Task: estimate the r2SCAN result for the (10-10) surface of ZrCrGe [P-62m] (17.5 Å film).
Answer: net moment 0.76 μB per atom

Task: estimate the r2SCAN result for monoclinic YGaSc4Al4N10 [#5].
Answer: mean electron mass 0.47 electron masses

Q: What does HSE06 give for hexagonal Ga2AlSb3(10-10) [#186] (film 3.7 angstroms in thickness)?
A: The surface energy is 0.42 J/m².

Task: estimate the r2SCAN-L result for a neutral Mo vacancy (site 1 of 4) in Mo4SSe2Te5 [P3m1] (36-atom cell, from the pure elements) (remark: doubtful: it includes the strain energy of another functional's geometry).
Answer: defect formation energy 3.50 eV

Q: What does HISS give for tetragonal CdHg2SeTe2 [#119]?
A: The calculated widest gap near the Fermi level is 0.670 eV and the calculated gap between filled and empty levels is 0.670 eV.

Q: What does r2SCAN+rVV10 give for a neutral O interstitial in MnSb4Se7 [C2/m] (36-atom cell) (remark: not the ground state; doubtful: the moment doesn't fit the electron count, so bands are partly filled on this k-mesh)?
A: The net spin moment of the cell is 13.5 μB and the largest spin moment on one atom is 4.387 μB.

Q: What does WC give for Hg substituting for Au in AuCuIn2Te4 [I-42m] (1 in 5) (remark: doubtful: it includes the strain energy of another functional's geometry)?
A: The substitution energy is 0.06 eV.

Q: What does SCAN give for a neutral Sr vacancy defect in rhombohedral SrMg2ScAu4 [#166] (32-atom cell, μi = μi(pure element)) (remark: doubtful: it includes the strain energy of another functional's geometry)?
A: The defect formation energy is 3.73 eV.

Task: estimate the PBEsol result for rhombohedral Hf6O [#148].
Answer: density of states within about 0.4 eV of the Fermi level 0.590 states/eV per atom

Q: What does HSE06 give for the neutral N self-interstitial in hexagonal Sc3GeN2 [#194] (36-atom supercell)?
A: The density of states within about 0.4 eV of the Fermi level is 0.174 states/eV per atom.

Q: What does r2SCAN give for the (110) surface of VIrCuGa [F-43m] (18.9 Å film) (remark: doubtful: the cells may be in different spin or electronic states, so their differences needn't come from the stated change)?
A: The work function is 4.78 eV.

Task: estimate the PET-OMAD-S (machine-learned potential) result for monoclinic Y3PSbAs [#12].
Answer: transverse speed of sound in a polycrystal 2.853 km/s and elastic Debye temperature 323.8 K